First-principles data

formula	symmetry	functional	atomic volume [Å3/atom]
TiCr<sub>6</sub>Sn<sub>6</sub>	Cmmm	PBE	18